{"formula": "SrCa₄Mg", "case": "(110) surface slab, thickness ≈ 8 Å, indices referred to the ordered cell, La substituted for the outermost Ca", "xc": "DFT-LDA", "computed band gap [eV]": 0.00}
{"formula": "CaMg₃Ti₄O₁₂", "sg": "Pm", "xc": "HSE06 hybrid DFT", "computed band gap [eV]": 4.21}
{"formula": "BaMnP", "sg": "P4/nmm", "case": "(100) facet, 7.5 Å thick film", "xc": "HSE03", "computed band gap [eV]": 0.00}
{"formula": "Cs₂Cu₂SSe", "sg": "Amm2", "case": "(010) facet, 8.0 Å thick film", "xc": "HSE12s", "computed band gap [eV]": 1.35}
{"formula": "hafnium dioxide (HfO₂)", "sg": "P4₂/nmc", "case": "(101) facet, 11.7 Å thick film", "xc": "HISS+SOC", "computed band gap [eV]": 6.75, "experiment": "bulk HfO2 (amorphous): band gap 5.7 eV (electron energy loss spectroscopy)"}
{"formula": "Ir₂Sn₃", "sg": "C2/c", "case": "(100) facet, 9.9 Å thick film", "xc": "r2SCAN meta-GGA", "computed band gap [eV]": 0.00}
{"formula": "MnCo₂Sn₃", "sg": "Cmmm", "xc": "rMS-RPBEl", "computed band gap [eV]": 0.00}
{"formula": "TiVMo₂N₄", "sg": "P6̄m2", "case": "(112̄0) facet, 7.0 Å thick film", "xc": "HSE12", "computed band gap [eV]": 0.00}
{"formula": "ZrPbO₄", "sg": "I4₁md", "case": "(110) facet, 9.8 Å thick film", "xc": "TASK", "computed band gap [eV]": 2.19}
{"formula": "La₈Al₂Ge", "sg": "C2/m", "case": "(010) facet, 7.8 Å thick film", "xc": "HSEsol", "computed band gap [eV]": 0.00}
{"formula": "FeAl6Ge2", "sg": "P-62m", "case": "(10-10) surface, 17.5 Å film", "xc": "HSE06 hybrid DFT", "computed band gap [eV]": 0.00}
{"formula": "Mn₄FeNi₅", "sg": "C2/m", "case": "(110) facet, 7.7 Å thick film", "xc": "HSEsol", "computed band gap [eV]": 0.00}
{"formula": "Ti₃MoC₃", "sg": "Cmcm", "xc": "HSE06 hybrid DFT", "computed band gap [eV]": 0.00}
{"formula": "Ru₂Ir₂Co₃", "sg": "Cm", "xc": "PBEsol+DMFT", "computed band gap [eV]": 0.00}
{"formula": "Zr2AlC", "sg": "R-3m", "case": "(11-20) surface, 9.9 Å film", "xc": "DFT (PBEsol)", "computed band gap [eV]": 0.00}
{"formula": "hexagonal zirconium(II) oxide", "sg": "P6̄2m", "case": "(101̄0) facet, 12.1 Å thick film", "xc": "r2SCAN meta-GGA", "computed band gap [eV]": 0.00}